Calculated properties

At the revPBE level, silica (SiO2) in P6_222 shows a total energy with respect to the P41212 structure of 16.49 meV per atom.